Calculated properties

- Sn₂PtS₃Se₃ (Cm, monoclinic), +2.4% biaxial strain in the (001) plane, other dimensions held: r2SCAN+rVV10 strain energy 14.14 meV atom⁻¹, mean in-plane stress σ∥ (positive = tensile) 3.872 GPa
- NaLi₂H₃ (P-3m1, trigonal), +1% uniaxial strain along [11-20]: GGA-PBEsol minimum optical phonon frequency ω_min at the Γ point (imaginary modes negative) 158.0 cm-1, average ε∞ 3.913
- BaSrHf₂O₆ (Fm-3m, cubic): SevenNet-l3i5 (machine-learned potential) minimum optical phonon frequency ω_min at the Γ point (imaginary modes negative) -107.8 cm-1
- yttrium orthoaluminate perovskite: GGA-PBE relative energy E_rel (reference: Pm-3m structure) -138.2 meV atom⁻¹